Calculations on Rb₂NiF₅ (space group P4/mmm) with r2SCAN+U yield a bulk modulus of 28 GPa.